formula	space group	case	theory	N(E) within ~0.2 eV of EF [states/eV per atom]
tetragonal MgSc2Fe(110) slab	P4/mmm	6.6 Å film	r²SCAN	1.198